Simulation summary

Calculations on AgBi<sub>2</sub>PO<sub>6</sub> (P2/m) with DFT-LDA yield a formation energy of -0.72 eV per atom. With r²SCAN, we obtain for CaMgAu2 (P4/mmm) a formation energy of -0.71 eV per atom. Calculations on Hf3ZrZn2N2 (Cm) with GGA-PBEsol yield a formation energy of -1.05 eV per atom. With r²SCAN, we obtain for NbSi (Cmcm) a formation energy of -0.61 eV per atom. With r²SCAN, we obtain for Cs2AgAuTe2 (P-6m2) a formation energy of -0.79 eV per atom. Calculations on AlLa<sub>2</sub>Y (P4/mmm) with optB88-vdW yield a formation energy of -0.10 eV per atom. With HSE, we obtain for Li<sub>3</sub>SbSe<sub>2</sub>S<sub>2</sub> (Fmm2) a formation energy of -0.91 eV per atom. Calculations on BaIn<sub>2</sub>Te<sub>4</sub> (I422) with r2SCAN+SOC yield a formation energy of -0.97 eV per atom. Calculations on Cd<sub>3</sub>SnS<sub>4</sub> (P4/mmm) with vdW-DF3-opt1 yield a formation energy of -0.61 eV per atom. With GGA-PBEsol, we obtain for In<sub>3</sub>Al<sub>2</sub>P<sub>3</sub>As<sub>2</sub> (R3m) a formation energy of -0.30 eV per atom. With HSE, we obtain for Mg<sub>2</sub>Cu<sub>3</sub>In (Cmmm) a formation energy of -0.11 eV per atom. Calculations on SrTeSO<sub>6</sub> (R3) with rVV10 yield a formation energy of -1.43 eV per atom.